formula; space group; functional; result
MgCd7O8; P3m1; r2SCAN; calculated minimum direct band gap 0.510 eV
Hf3Sn2S5Se5; P3m1; rVV10; V/N 24.7 Å³/atom